Simulation summary

Task: estimate the DD-r²SCAN result for Al on Si's site next to B on Si's site in 4H-SiC [P63mc] (in its lowest form at each charge) (remark: not checked against measurements).
Answer: relaxation volume for q = -1, E_F at the VBM 0.4 Å³, relaxation volume (charge state -1, electron reservoir at the CBM) -0.1 Å³, change in formation energy per unit tensile biaxial strain in the (001) plane for charge state -1 with the Fermi level at the valence band maximum -5 meV/%, strain sensitivity of the defect formation energy under [100] uniaxial tensile stress, signed minimum over orientations (q = -1, Fermi level at VBM) -20 meV/% and maximum strain derivative of the defect formation energy over orientations, uniaxial tension along [100], charge state -1, Fermi level at the VBM 34 meV/%